Simulation summary

PBEsol ΔSCF on r2SCAN+rVV10 geometries gives a surface Zr atom (bonded to 6 O; 1.9 Å below the adsorbate-free surface's top heavy atom) beside reacted Ta(NMe2)5 (turned into C10H31N5Ta (with H from the slab, on O)) on hydroxylated m-ZrO2(-111) at a bridging OH coverage of 4.5 nm⁻² (adsorption density 0.75 nm⁻²) (remark: its lab check passed, but had no case like this; its calibration, in a metal, may not carry over; other products may be lower; less sure for a transition metal in a compound) an E_B(Zr 3d5/2) (adsorbate-free surface E_vac = 0, calibrated to one experimental line) of 185.79 eV. HSE06 gives interstitial O near the a-La2O3/a-SiO2 interface (in a-SiO2, 4.8 Å from interface 2, nearest neighbours 1 O + 1 Si (q = 0) and 2 Si (q = -2)) (remark: one site in one model; includes a wider rearrangement of the stack; the defect moves or rebonds away from this site; not converged with the cell's size; its depth differs with its charge; this method missed its lab check; includes rebonding) a mass-weighted displacement ΔQ between charge states 0 and -2 of 26.5 amu^½ Å. rev-vdW-DF2 predicts that the band of the symmetric C-H stretch of CH3 bonded to N (the lower in wavenumber of 2 such; one mode per cell) at the reacting site after the step Hf(NEtMe)4 → Hf(NEtMe)3* + NEtMe* on bare Ge(100), with buckled dimers (p(2×2)) (1.3 nm² cell) (remark: the product may have lower forms) has a harmonic vibrational frequency of 2851 cm⁻¹. GGA-PBEsol gives perovskite SrZrO3 with 1 Zr for Sr and 1 Sr vacancy in 8 formula units (lowest arrangement found, stress-free, space group Pmm2, pseudocubic axes a ≤ b ≤ c) (remark: not checked against measurements; the cell is polar, so this may be a frozen ferroelectric's response; includes local shifts around the defects) an ionic polarization calculated from formal charges of 11.7 μC/cm². r2SCAN + defect scattering theory gives a nearest-neighbor O_i–Vac_Sc pair in scandium monosilicide (space group No. 63) (in a hole beside the vacant site) (remark: not checked against measurements; another form may be the real one) a direction-averaged residual resistivity per atomic percent in the dilute limit of 67.8 μΩ cm per at.%, a dilute-limit defect resistivity per at.% for current along a of 102 μΩ cm per at.%, a Δρ_0,b/c in the dilute limit of 85.6 μΩ cm per at.% and an out-of-plane (c-axis) residual resistivity per at.%, dilute limit of 15.9 μΩ cm per at.%. HSE06 gives a nearest-neighbor F_O–Si_Ge pair in alpha-quartz germania (charge 0, spin 1/2, about C1 symmetry, nucleus: O with 2 Ge at 1.74 to 1.78 Å, 1.78 Å from the atom with the most spin) (remark: this charge is never the stable one) an isotropic ¹⁷O hyperfine constant A_iso of -61.3 MHz, a ¹⁷O dipolar hyperfine coupling T (A∥ = a_iso + 2T) of -21.5 MHz, a quadrupolar coupling constant χ of oxygen-17 of -6.84 MHz, an asymmetry parameter η of 0.78, an atomic spin population (Voronoi partitioning) of 0.123 electrons and a site-projected net spin of s character (PAW sphere) of 0.008 electrons. HSE06 gives P_Ge in Ge4SeS3 (space group No. 2) (ordered alloy, host site 2i (neighbors: 2 × S, 1 × Se, ⟨d⟩ = 2.47 Å)) (remark: this method missed its lab check) a (+1/-1) transition level above the valence band of 1.04 eV and a (+1/-1) transition level below the conduction band of 0.59 eV. optB88-vdW//rev-vdW-DF2 predicts that SiH2Cl2* dissociating to SiHCl2* + H* on Co/Si-terminated CoSi(100) at 3.2 Me-amd/nm² (1.56 nm² cell, Me-amd: N,N'-dimethylacetamidinate) (remark: the same calculation in rev-vdW-DF2 missed its lab check on clean surfaces' barriers; the layer has a lower arrangement that the search missed; any barrier to entering the layer is left out; only an estimate, as no saddle converged) has an E_TS relative to the gas-phase reactant of -0.48 eV. HSE06 (partly with r2SCAN force constants) + T-matrix and Boltzmann transport predicts that P on Te's site in ZnTe (space group F-43m) (charge -1, no free-carrier scattering, 1e20 defects/cm³) (remark: the same calculation in r2SCAN missed its lab check on dopants that give free carriers; the defect's scattering is probably a little low) has a κ_L (300 K, boundary MFP 20 nm) of 2.54 W m⁻¹ K⁻¹, a κ_L (300 K, boundary MFP 100 nm) of 5.13 W m⁻¹ K⁻¹ and a κ_L (300 K, boundary MFP 1000 nm) of 9.99 W m⁻¹ K⁻¹. r2SCAN ΔSCF on r2SCAN+rVV10 geometries gives an N atom (in C7H12NOZr; bonded to 2 C and Zr, and to Hf of the surface) of the adsorbed product of the step O-Zr(C5H5)(NMe2)2* + H2O → O-Zr(C5H5)(NMe2)(OH)* + HNMe2 (earlier: ZrCp(NMe2)3 binds at O-H and loses NMe2 as HNMe2) on hydroxylated monoclinic HfO2(-111), with 2.3 terminal OH and 2.3 bridging OH per nm² (coverage 0.76 per nm²) (remark: its lab check passed, but had no case like this; the product may have lower forms) an E_B(N 1s) (adsorbate-free surface E_vac = 0, calibrated to one experimental line) of 403.08 eV. r²SCAN gives Cr_Ga in AlGa3P4 (space group No. 215) (atomically ordered alloy) a nearest-neighbour Cr–P distance, charge state -2 of 2.40 Å and a Cr off-site displacement, q = -2 of 0.01 Å. r2SCAN+rVV10 predicts that acetylacetone (enol) adsorbed on Cu(100), with half a layer of Cl in fourfold hollows (c(2×2)) (coverage 0.99 per nm², intact) (remark: not checked against measurements) has an electronic adsorption energy ΔE_ads, exothermic negative of -0.46 eV. HSE06 on r2SCAN geometries predicts that a Ga atom (bonded to 4 O and 1 H; to 4 O without the defect; 1.81 Å from the defect) at interstitial H (charge -1; as H on metal; nearest metals Ga at 1.6 Å, Ga at 1.8 Å, Zn at 2.8 Å, Ga at 3.1 Å and In at 3.2 Å) in amorphous phase of In-Ga-Zn-O with 1:4:1 cation stoichiometry (remark: such values missed their lab check; a learned potential made the glass; usually not the lowest form at this charge) has a ⁷¹Ga quadrupole coupling constant (C_Q) of 13.4 MHz. r²SCAN predicts that GaAlAs2:Si (P-4m2, [Si] = 6.8×10²⁰ cm⁻³, 3.12% of As sites) (ordered alloy host at its undoped r2SCAN lattice constants, with a periodic neutral impurity array) (remark: not checked against measurements) has a spin–orbit coupling (SOC) contribution to the depth of E_F below the valence band top for the pure host with rigid bands at the same hole density of 0.087 eV. r²SCAN predicts that polar orthorhombic Hf0.5Zr0.5O2 (space group Pca2_1) with 9.38% of the cations replaced by Sc and 9.38% by P (unstressed, one Hf13Zr13Sc3P3O64 special quasi-random structure, single-domain, long axis labelled 1, positive 3 along the polarization relative to the fluorite parent phase) (remark: not checked against measurements) has a piezoelectric charge constant d33 of 2.5 pm/V, a piezoelectric charge constant d31 of -2.8 pm/V, a piezoelectric charge constant d32 of -3.9 pm/V, a piezoelectric charge constant d15 of 0.7 pm/V, a piezoelectric charge constant d24 of 12.2 pm/V and a piezoelectric strain coefficient d33,f of a laterally clamped film, along c of -0.10 pm/V. transition-state theory on rev-vdW-DF2 predicts that an individual Na atom on an uncovered RuAl(110) substrate (remark: the same calculation in r2SCAN+rVV10 missed its lab check on barriers; the prefactor is assumed, and may be tenfold off) has an adatom hop rate per path along the easy diffusion direction at 25 °C of 7.2e+10 s⁻¹. PBE0-D3(BJ) on r2SCAN+rVV10 geometries gives the reaction Zn-O + NH3 → Zn-NH2 + H-O of one molecule with one Zn-O bond in amorphous Zn2SiO4 network (single 3.35 Å bond chosen for low E_TS, 3 O around the attacked Zn, 1 Si and 2 Zn around the leaving O, whose other bonds make 65°, 113° and 139° with this one) (remark: a learned potential made the glass; the attacked bond doesn't fully break) a calculated transition-state band gap at Γ of 4.67 eV and a calculated supercell band gap at Γ in the product state of 4.86 eV. LDA on PBEsol geometries predicts that antisite disorder in Zr3Al (space group Pm-3m) (long-range order parameter 0.00, where 1 is ordered and 0 random) (remark: a cell changed shape, which a film might not allow) has a density of states at the Fermi level of 1.1 states/(eV atom) and a total energy per atom referenced to the perfect lattice of 0.151 eV atom⁻¹. ωB97M-V//r2SCAN+rVV10 gives the reaction Hf* + 4 F* + 2 CH3COOH(g) → Hf vacancy + HfF2(CH3COO)2(g) + 2 HF(g) at a top Hf atom (originally bonded to 6 F; already out on the surface, 6.3 Å from its lattice site) on surface-fluorinated monoclinic HfO2(-111) (F coverage: 18.3 atoms/nm²) (after surface restructuring, in a cell of 1.31 nm²) (remark: r2SCAN+rVV10 missed its lab check on which materials etch; the surface has many rebuilt forms, and lower ones may exist; the surface is metastable, as it has a lower form) an overall energy of reaction per atom etched of 2.59 eV. HSE06 on r2SCAN geometries gives an O atom (bonded to 3 Ga at 1.85 to 2.07 Å) in amorphous Ga-Zn mixed oxide with a molar Ga-to-Zn ratio of 5:1 (defect-free, melt-quenched sample 6) (remark: such values missed their lab check; a learned potential made the glass) a C_Q (e²qQ/h) of ¹⁷O of 5.23 MHz. HSE06-D3(BJ)//r2SCAN+rVV10 predicts that the reaction O-H* + O-Co(iPr-amd)* → (O)2Co* + HiPr-amd (later ligand exchange; following O-H* + Co(iPr-amd)2 → O-Co(iPr-amd)* + HiPr-amd; the grafted Co is bonded to one O of the surface; iPr-amd = N,N'-diisopropylacetamidinato) on a-SiO2 with 4.1 OH/nm² (lateral cell area of 1.45 nm²) (remark: not checked against measurements; its electronic state is in doubt; may be largely strain; one patch of a glass that a learned potential made; the initial surface has a lower form; the reference surface isn't in its lowest form) has a reaction energy including product desorption of 1.18 eV and an energy change of reaction up to the adsorbed products of -1.22 eV. harmonic transition-state theory on rev-vdW-DF2 gives the reaction HCl* → Cl* + H* on Al/Rh-terminated RhAl(110) precovered with 6.9 Cl per nm² (1.01 nm² cell) (remark: this method missed its lab check on clean surfaces' barriers) a log10 of the backward rate constant in site⁻¹ s⁻¹ at 300 °C and unit coverages of 3.9. PBE0-D4//rev-vdW-DF2 predicts that gaseous MgC4H10O in the saturated vapor over solid Mg4(OiPr)4(Me)4 (molecular crystal in the P2/c structure, primitive cell of 2 formula units) (remark: the same calculation in rev-vdW-DF2 missed its lab check on differences between like compounds; melting and decomposition are ignored; this method overstates metal-organics' vapor pressures, on average over tenfold) has a mole fraction x at the 1 Torr vapor-pressure temperature of 2.3e-17. r²SCAN predicts that the 12 O atoms (those within 4 Å of the defect) at an O vacancy holding one H (charge -1; as H on metal; the missing O was bonded to 4 In; nearest metals In at 2.0 Å, In at 2.4 Å, Zn at 2.6 Å, In at 2.8 Å and In at 2.8 Å) in amorphous In-Ga-Zn oxide (In:Ga:Zn = 10:1:1) (remark: not checked against measurements; a learned potential made the glass; it may ionize in a larger cell; metals trap two of the electrons, and in HSE06 such forms are almost never as stable as charge +1; includes a lasting rearrangement of the glass; without the cell's charged background, about 0.2 eV higher per unit of positive charge) has a mean initial-state chemical shift in O 1s binding energy with respect to the same sites in the defect-free host of 0.15 eV.